1. TiRhCu (Cmcm, No. 63): SevenNet-0 (machine-learned potential) (remark: doubtful: it relaxed to a cell whose proportions differ from the given one's by over 8%) energy of formation -0.56 eV per atom
2. TaTiCo₆ (I4mm, No. 107), SL with (m, n) = (1, 1): MACE-MPA-0 (machine-learned potential) energy of formation -0.20 eV per atom
3. Zn₂VS₄ (I4̄, No. 82): optB88-vdW energy of formation -1.00 eV per atom
4. Ti₂Ru₃Sb₂ (R3m, No. 160): PBEsol energy of formation -0.57 eV per atom
5. PtAuAg₂ (P3̄m1, No. 164), SL with (m, n) = (3, 3): r2SCAN energy of formation -0.06 eV per atom
6. B19 TiPd: PBEsol energy of formation -0.57 eV per atom
7. Pt₆AlGa (Fm3̄m, No. 225), SL with (m, n) = (1, 1): PBEsol energy of formation -0.58 eV per atom
8. MnMoCo₂Ni₄ (P4/mmm, No. 123), SL with (m, n) = (1, 1): PBEsol energy of formation -0.05 eV per atom
9. TaVSi4 (P4/mmm), 1 + 1 superlattice: BLYP (remark: doubtful: it includes the strain energy of another functional's geometry) energy of formation 0.00 eV per atom
10. BaGe₂ (barium digermanide) (P3̄m1, No. 164): PBEsol energy of formation -0.56 eV per atom
11. FeRuSi₄ (P4/mmm, No. 123), SL with (m, n) = (1, 1): PET-OMat-S (machine-learned potential) energy of formation -0.35 eV per atom
12. Pt5Ru (Cmmm): GAM energy of formation 0.05 eV per atom
13. BiSeCl (P63mc): r2SCAN+D3(BJ) energy of formation -0.78 eV per atom
14. Ag₂SiSTe₂ (Cmc2₁, No. 36): PET-OMat-S (machine-learned potential) energy of formation -0.14 eV per atom
15. Sr₂SiGeO₆ (Pmma, No. 51), SL with (m, n) = (2, 2): BEEF-vdW energy of formation -2.48 eV per atom
16. Co₄Rh (I4/m, No. 87): PBEsol energy of formation 0.06 eV per atom
17. RbAlS₂ (Ama2, No. 40): HSE06 energy of formation -1.42 eV per atom
18. Fe₂CoNi₂Ir₇ (Cmm2, No. 35), SL with (m, n) = (2, 2): r2SCAN (remark: doubtful) energy of formation 0.00 eV per atom
19. MoAs (molybdenum monoarsenide) (P6̄m2, No. 187): OFR2 (remark: doubtful: it includes the strain energy of another functional's geometry) energy of formation -0.27 eV per atom
20. TaCoNiAl (F4̄3m, No. 216), SL with (m, n) = (1, 1): PET-OMat-S (machine-learned potential) energy of formation -0.43 eV per atom
21. TaMo₃ (Fm3̄m, No. 225): HSE06 energy of formation -0.13 eV per atom
22. W2CoIr (Pmma), 1 + 1 superlattice: r2SCAN energy of formation -0.01 eV per atom
23. AlB2-type lutetium diboride: SevenNet-0 (machine-learned potential) energy of formation -0.73 eV per atom
24. MgLaGa₄ (F4̄3m, No. 216): rev-vdW-DF2 (remark: doubtful: it includes the strain energy of another functional's geometry) energy of formation -0.29 eV per atom
25. Hf₂Ta₂InGa (P2/c, No. 13), SL with (m, n) = (2, 2): PET-OMat-S (machine-learned potential) energy of formation -0.08 eV per atom
26. NbNiPt (Pmmn, No. 59), SL with (m, n) = (2, 2): r2SCAN energy of formation -0.51 eV per atom
27. Au2AgIn (Pmmn): vdW-DF2 (remark: doubtful: it includes the strain energy of another functional's geometry) energy of formation 0.14 eV per atom
28. Ta₄ReWMnCr (Pmm2, No. 25), SL with (m, n) = (1, 1): PET-OMat-S (machine-learned potential) energy of formation -0.20 eV per atom
29. CaO₂ (calcium peroxide) (I4/mmm, No. 139): PBEsol (remark: doubtful: two programs disagree under PBEsol) energy of formation -1.96 eV per atom [measured: formation enthalpy = -652.7 kJ/mol (298 K)]
30. TaNb₂Ge₂ (P4/mbm, No. 127): TM (remark: doubtful: it includes the strain energy of another functional's geometry) energy of formation -0.56 eV per atom
31. Mo₄IrRhCo₂ (P4/nmm, No. 129), SL with (m, n) = (2, 2): N12 energy of formation -0.11 eV per atom
32. WCo₄Pt (F4̄3m, No. 216): HSE06 energy of formation -0.08 eV per atom